Formula & System & Theory & Remark & Result \\
\hline
an O vacancy with added N near the interface of amorphous HfO2 on amorphous SiO2 (model 2) & 0.3 Å into the amorphous HfO2 from interface 1 & r2SCAN & one site in one model; the glass itself may hold the carrier; the passivant doesn't stay bonded at the defect; includes a wider rearrangement of the stack; its depth differs with its charge; the same calculation in HSE06 missed its lab check & +5/+4 trap level above the valence band edge of amorphous HfO$_2$ 0.20 eV; +4/+1 trap level above the valence band edge of amorphous HfO$_2$ 0.51 eV \\
oxygen interstitial near the heterointerface of an amorphous HfO$_2$ film on amorphous Al$_2$O$_3$ & 0.9 Å into the amorphous HfO2 from interface 1, bonded to 1 Hf + 1 O at charge +2, bonded to 2 Al + 1 Hf at charge -2 & TASK & one site in one model; a metastable level in HSE06; the glass itself may hold the carrier; not converged with the cell's size; its depth differs with its charge; the same calculation in HSE06 missed its lab check & -1/-2 trap level above the valence band edge of amorphous HfO$_2$ 0.64 eV \\